Computed values

r2SCAN+rVV10 shifted to the HSE06 gap run on Sr₃AsP (P2₁/c) finished: nb(589 nm) = 3.41, refractive index (589 nm, 34° from c) = 3.48, refractive index at 589 nm in a direction 26° from the a axis = 3.60
r2SCAN+U+rVV10 shifted to the HSE06 gap run on MoBrCl₃ (P-1) finished: refractive index (589 nm, 34° from c) = 2.12, refractive index for 589 nm light polarised at an angle of 38° to the b-axis = 2.89, refractive index at 589 nm in a direction 52° from the a axis = 3.45
r2SCAN shifted to the HSE06 gap + SOC run on AcHICl (R3m) finished: ordinary index no at 589 nm (E ⊥ c) = 2.10, real part of the refractive index for E ∥ c at 589 nm = 2.04
r2SCAN+rVV10 shifted to the HSE06 gap run on CsCu₂SnCl₈ (P-1) finished: refractive index (589 nm, 31° from c) = 1.81, refractive index for 589 nm light polarised at an angle of 35° to the b-axis = 1.87, refractive index at 589 nm in a direction 28° from the a axis = 2.12
r2SCAN+U shifted to the HSE06 gap run on NaFe₂O₃ (P2₁/m) finished: refractive index (589 nm, nearly ⊥ ab plane) = 2.15, refractive index at 589 nm in a direction 4° from the a axis = 2.34, nb(589 nm) = 2.37
r2SCAN+rVV10 shifted to the HSE06 gap run on AlNb4Te8 (R3m) finished: ordinary index no at 589 nm (E ⊥ c) = 3.13, real part of the refractive index for E ∥ c at 589 nm = 3.31
r2SCAN shifted to the HSE06 gap run on Na₂PuF₈ (I4/mmm) finished: ordinary index no at 589 nm (E ⊥ c) = 1.73, real part of the refractive index for E ∥ c at 589 nm = 1.79
r2SCAN+rVV10 shifted to the HSE06 gap run on Ra₃USe₇ (Imm2) finished: RI at 589 nm (along a) = 2.95, nb(589 nm) = 2.69, real part of the refractive index for E ∥ c at 589 nm = 2.53
r2SCAN shifted to the HSE06 gap run on K₂NaGa₃F₁₂ (R-3m) finished: ordinary index no at 589 nm (E ⊥ c) = 1.39, real part of the refractive index for E ∥ c at 589 nm = 1.40
r2SCAN shifted to the HSE06 gap run on cesium tetraperoxotantalate(V) (Cs₃Ta(O₂)₄) (I-42m) finished: ordinary index no at 589 nm (E ⊥ c) = 1.68, real part of the refractive index for E ∥ c at 589 nm = 1.76
r2SCAN shifted to the HSE06 gap + SOC run on ordered Hg₀.₅Zn₀.₅Te (R3m) finished: ordinary index no at 589 nm (E ⊥ c) = 3.45, real part of the refractive index for E ∥ c at 589 nm = 3.60
r2SCAN+rVV10 shifted to the HSE06 gap run on C₆HCl₆N (Pbcm) finished: RI at 589 nm (along a) = 1.92, nb(589 nm) = 2.04, real part of the refractive index for E ∥ c at 589 nm = 1.66
r2SCAN+U shifted to the HSE06 gap run on lanthanum titanium trioxide (LaTiO₃) (R-3c) finished: ordinary index no at 589 nm (E ⊥ c) = 2.44, real part of the refractive index for E ∥ c at 589 nm = 2.59
r2SCAN+rVV10 shifted to the HSE06 gap run on Rb₃HoTm₂S₆ (C2/m) finished: refractive index at 589 nm normal to the ab plane = 2.17, nb(589 nm) = 2.27, RI at 589 nm (along a) = 2.27
r2SCAN shifted to the HSE06 gap run on LiSb₃O₈ (P2₁/c) finished: refractive index at 589 nm in a direction 32° from the a axis = 1.94, nb(589 nm) = 1.95, refractive index (589 nm, 25° from c) = 2.02
r2SCAN shifted to the HSE06 gap run on MgV3O9 (C2/c) finished: refractive index (589 nm, 53° from c) = 0.33, nb(589 nm) = 1.60, refractive index at 589 nm in a direction 15° from the a axis = 1.84